First-principles data

[PBEsol on r2SCAN+rVV10 geometries] perovskite phase of LaLuO₃, (111) film at 0% biaxial strain, space group Pnma, pseudocubic axes a ≤ b ≤ c (remark: not checked against measurements): mean Born effective charge Z*_aa of O = -2.71 e, mean oxygen dynamical effective charge along the b axis = -2.71 e, average c-axis Born charge of oxygen = -2.54 e
[PBEsol on r2SCAN+rVV10 geometries] rutile TiO2 with 1 B for Ti and 1 interstitial H in 16 formula units, lowest arrangement found, stress-free, space group P1, the ideal rutile cell's axes a ≤ b (remark: not checked against measurements; the rutile cell can't hold a distortion that may lower it): mean Born effective charge Z*_aa of O = -2.92 e, mean oxygen dynamical effective charge along the b axis = -2.90 e, average c-axis Born charge of oxygen = -3.53 e, mean Born effective charge Z*_aa of H = 1.00 e, mean hydrogen dynamical effective charge along the b axis = 0.47 e, average c-axis Born charge of hydrogen = 0.71 e